Calculated properties

IrCo2 [P-3m1] | r²SCAN (remark: not the ground state) | D(E) averaged from about 0.4 eV below to about 0.4 eV above EF: 0.896 states/eV per atom | spin polarization ratio near the Fermi energy: -36.19 % | largest on-site spin moment: 2.056 μB
NbZr3HfS10 [P3m1, #156], Sb_{S} defect (site 7 of 10), 1 in 30 | rev-vdW-DF2 | D(E) averaged from about 0.4 eV below to about 0.4 eV above EF: 0.285 states/eV per atom
Al3RhNb2 [P6_3/mmc, #194], neutral V_{Al} defect, 36-atom cell | r²SCAN | D(E) averaged from about 0.4 eV below to about 0.4 eV above EF: 0.631 states/eV per atom
Cu4Ag5 [I4mm, #107], neutral V_{Ag} defect (site 1 of 5), 36-atom cell | LDA | D(E) averaged from about 0.4 eV below to about 0.4 eV above EF: 0.284 states/eV per atom
GaFe5P [P4/mmm, #123], Co_{Fe} defect (12-fold site), 1 in 20 | r²SCAN | D(E) averaged from about 0.4 eV below to about 0.4 eV above EF: 0.588 states/eV per atom | spin polarization ratio near the Fermi energy: -18.66 % | total spin magnetic moment of the cell: 47.16 μB | largest on-site spin moment: 2.691 μB
Ti7C2N5 [R-3m, #166], P_{N} defect (site 3 of 3), 5% P | r²SCAN | D(E) averaged from about 0.4 eV below to about 0.4 eV above EF: 0.366 states/eV per atom
Hf2Ge [I4/mcm, #140], Ni_{Ge} defect, 1 in 8 | HSEsol | D(E) averaged from about 0.4 eV below to about 0.4 eV above EF: 0.499 states/eV per atom
V10Ge7 [P-31m, #162] | GGA-PBEsol | D(E) averaged from about 0.4 eV below to about 0.4 eV above EF: 0.791 states/eV per atom | Hill-averaged shear modulus GH: 104.0 GPa | polycrystalline Young's modulus (Hill): 262.7 GPa | single-crystal elastic constant C11: 344.0 GPa | single-crystal elastic constant C12: 117.3 GPa | single-crystal elastic constant C13: 99.57 GPa